First-principles data

| Crystal | Symmetry | Method | me* in the ab plane [m_e] | Electron effective mass me* along the c direction [m_e] |
|---|---|---|---|---|
| YZnAsS | R-3m, no. 166 | r2SCAN | 0.11 | 13 |